We ran r2SCAN meta-GGA on the (110) surface of BaN2 in C2/c (ending in Ba over N) and found that its work function is 2.33 eV.